DFT results

initially bare Si(100), with buckled dimers (p(2×2)), after adding 10.2 Cl per nm², one impact of a neutral 25 eV Xe atom, incident along the normal, on a line that passes 1.55 Å from Cl 0.7 Å below the top and 1.81 Å from Cl 1.9 Å below the top, slab at 0 K, at the moment of the greatest force on the projectile | RPBE on r²SCAN geometries (remark: not checked against measurements; one trajectory, not a mean) | potential energy change ΔE_pot from the resting slab and far-off projectile 4.86 eV